Calculated properties

Within r2SCAN, BaSrHfNbO6 (F-43m) is found to have a crystal density of 7.09 g/cm³, an E_hull (compound itself excluded from the hull) of 54 meV per atom, a cohesive energy Ec of 6.70 eV atom⁻¹ and a DOS(EF) of 0.24 per eV per atom.
Mo2Fe21C6 (Fm-3m) was studied in r2SCAN, where its crystal density equals 8.22 g/cm³, its E_hull (compound itself excluded from the hull) equals 164 meV per atom, its cohesive energy Ec equals 5.20 eV atom⁻¹ and its DOS(EF) equals 0.56 per eV per atom.
Within r2SCAN, ErNi2Si2 (I4/mmm) is found to have a crystal density of 7.80 g/cm³, an E_hull (compound itself excluded from the hull) of -58 meV per atom and a DOS(EF) of 0.60 per eV per atom.
Ba5Sb3O (I4/mcm) was studied in r2SCAN, where its crystal density equals 5.23 g/cm³, its E_hull (compound itself excluded from the hull) equals 14 meV per atom and its cohesive energy Ec equals 3.95 eV atom⁻¹.
Within PBEsol, LaGa2 (P6/mmm) is found to have a crystal density of 6.67 g/cm³, an E_hull (compound itself excluded from the hull) of -56 meV per atom and a DOS(EF) of 0.53 per eV per atom.
Within r2SCAN, BaY2Si2O7F2 (P-1) is found to have a crystal density of 4.63 g/cm³, an E_hull (compound itself excluded from the hull) of -7 meV per atom and a cohesive energy Ec of 6.61 eV atom⁻¹.
Within r2SCAN, Ba2MnO3 (C2/c) is found to have a crystal density of 6.00 g/cm³, an E_hull (compound itself excluded from the hull) of -11 meV per atom and a cohesive energy Ec of 5.19 eV atom⁻¹.
YZrO3 (C2) was studied in r2SCAN, where its crystal density equals 5.48 g/cm³, its E_hull (compound itself excluded from the hull) equals 87 meV per atom and its cohesive energy Ec equals 7.24 eV atom⁻¹.
Within r²SCAN+rVV10, Mo5Cr11 (Pm) is found to have a crystal density of 8.00 g/cm³, an E_hull (compound itself excluded from the hull) of 115 meV per atom, a cohesive energy Ec of 4.34 eV atom⁻¹ and a DOS(EF) of 0.238 per eV per atom.
LiLaCl4 (I4_1/a) was studied in r²SCAN+rVV10, where its crystal density equals 3.27 g/cm³, its E_hull (compound itself excluded from the hull) equals 23 meV per atom and its cohesive energy Ec equals 4.45 eV atom⁻¹.
Within r2SCAN, SrAg (Pnma) is found to have a crystal density of 5.14 g/cm³, an E_hull (compound itself excluded from the hull) of -34 meV per atom, a cohesive energy Ec of 2.62 eV atom⁻¹ and a DOS(EF) of 0.57 per eV per atom. In experiments on SrAg (orthorhombic, Pnma), the density is 5.13 g/cm³ (X-ray diffraction).
tricarbon disulfide (C3S2) (Cmce) was studied in optB86b-vdW, where its crystal density equals 1.61 g/cm³ and its E_hull (compound itself excluded from the hull) equals 651 meV per atom.
Within r2SCAN, G-phase Ti6Co7Al16 is found to have a crystal density of 4.71 g/cm³, an E_hull (compound itself excluded from the hull) of 23 meV per atom, a cohesive energy Ec of 4.58 eV atom⁻¹ and a DOS(EF) of 0.62 per eV per atom.
Mn3Fe2Si3 (Pn-3m) was studied in r2SCAN, where its crystal density equals 7.05 g/cm³, its E_hull (compound itself excluded from the hull) equals 163 meV per atom, its cohesive energy Ec equals 4.33 eV atom⁻¹ and its DOS(EF) equals 0.86 per eV per atom.
Hf4NbGe4 (Pnma) was studied in r2SCAN, where its crystal density equals 11.18 g/cm³, its E_hull (compound itself excluded from the hull) equals -26 meV per atom, its cohesive energy Ec equals 6.03 eV atom⁻¹ and its DOS(EF) equals 0.38 per eV per atom.
praseodymium orthogallate (PrGaO3) (Pnma) was studied in HSE06, where its crystal density equals 7.35 g/cm³ and its E_hull (compound itself excluded from the hull) equals 14 meV per atom. In the lab, it shows a density of 7.399 g/cm³ (perovskite, from unit-cell volume).
Within r2SCAN, half-Heusler TiPdSn (F-43m) is found to have a crystal density of 7.72 g/cm³, an E_hull (compound itself excluded from the hull) of -104 meV per atom and a cohesive energy Ec of 4.65 eV atom⁻¹.
ZrNbTc (I4mm) was studied in r2SCAN, where its crystal density equals 8.71 g/cm³, its E_hull (compound itself excluded from the hull) equals 9 meV per atom and its DOS(EF) equals 0.71 per eV per atom.
Within r2SCAN, Be2SnSiAs4 (I-4) is found to have a crystal density of 4.69 g/cm³, an E_hull (compound itself excluded from the hull) of 14 meV per atom and a cohesive energy Ec of 3.64 eV atom⁻¹.
MoCu4Si3 (P4/mmm) was studied in r2SCAN, where its crystal density equals 6.81 g/cm³, its E_hull (compound itself excluded from the hull) equals 301 meV per atom, its cohesive energy Ec equals 4.33 eV atom⁻¹ and its DOS(EF) equals 0.35 per eV per atom.
Within HSE06, NdSc(PO4)2 (I-4m2) is found to have a crystal density of 4.41 g/cm³ and an E_hull (compound itself excluded from the hull) of 61 meV per atom.
antifluorite dipotassium monosulfide was studied in r²SCAN+rVV10, where its crystal density equals 1.84 g/cm³, its E_hull (compound itself excluded from the hull) equals -173 meV per atom and its cohesive energy Ec equals 2.91 eV atom⁻¹. As measured, it has a density of 1805 kg/m³, or 1.805 g/cm³ (287 K) and a cohesive energy of 2.89 eV per atom (heats of formation).
Sr6BiAl(BO3)6 (R-3) was studied in r2SCAN, where its crystal density equals 4.68 g/cm³, its E_hull (compound itself excluded from the hull) equals -11 meV per atom and its cohesive energy Ec equals 6.21 eV atom⁻¹.
Within r2SCAN, D022 titanium trialuminide (I4/mmm) is found to have a crystal density of 3.42 g/cm³, an E_hull (compound itself excluded from the hull) of 9 meV per atom, a cohesive energy Ec of 4.30 eV atom⁻¹ and a DOS(EF) of 0.39 per eV per atom. As measured, it has a density of 3.4 g/cm³.
Within r2SCAN, Cu2SiSe3 (Cc) is found to have a crystal density of 5.26 g/cm³, an E_hull (compound itself excluded from the hull) of 18 meV per atom and a cohesive energy Ec of 3.70 eV atom⁻¹. As measured, it has a density of 5.15 g/cm³ (β, monoclinic).
Within PBEsol, ZrNbN (P4/nmm) is found to have a crystal density of 7.76 g/cm³, an E_hull (compound itself excluded from the hull) of 48 meV per atom and a DOS(EF) of 0.48 per eV per atom.
NaAs (P212121) was studied in r2SCAN, where its crystal density equals 3.37 g/cm³, its E_hull (compound itself excluded from the hull) equals -23 meV per atom and its cohesive energy Ec equals 2.49 eV atom⁻¹.
Within r2SCAN, Nb7Rh (R-3m) is found to have a crystal density of 9.00 g/cm³, an E_hull (compound itself excluded from the hull) of 13 meV per atom, a cohesive energy Ec of 6.44 eV atom⁻¹ and a DOS(EF) of 0.74 per eV per atom.
ScNbNi2Sn2 (R3m) was studied in r2SCAN, where its crystal density equals 7.48 g/cm³, its E_hull (compound itself excluded from the hull) equals -105 meV per atom and its cohesive energy Ec equals 4.96 eV atom⁻¹.
MnIr8 (I4/mmm) was studied in r2SCAN, where its crystal density equals 20.88 g/cm³, its E_hull (compound itself excluded from the hull) equals 25 meV per atom, its cohesive energy Ec equals 6.77 eV atom⁻¹ and its DOS(EF) equals 0.72 per eV per atom.
Ba3Sn2 (P4/mbm) was studied in r2SCAN, where its crystal density equals 4.99 g/cm³, its E_hull (compound itself excluded from the hull) equals 94 meV per atom, its cohesive energy Ec equals 3.24 eV atom⁻¹ and its DOS(EF) equals 1.00 per eV per atom.
Within optB88-vdW, bismuthinite (Bi2S3) (Pnma) is found to have a crystal density of 6.67 g/cm³ and an E_hull (compound itself excluded from the hull) of -65 meV per atom. Experimentally, it has a density of 6.73 g/cm³.